Calculated properties

Within DFT (PBEsol), Zr2AgZn6 (P6/mmm) is found to have a density of states within about 0.2 eV of the Fermi level of 0.474 states/eV per atom, a shear modulus (Hill average) of 52.07 GPa, a Young's modulus (Hill average) of 134.6 GPa, an elastic constant C11 of 194.8 GPa, an elastic constant C12 of 73.34 GPa and an elastic constant C13 of 73.90 GPa.
TiAgAl5 (No. 123) was studied in HSE06 hybrid DFT (remark: doubtful: it includes the strain energy of another functional's geometry), where its formation energy equals -0.12 eV/atom.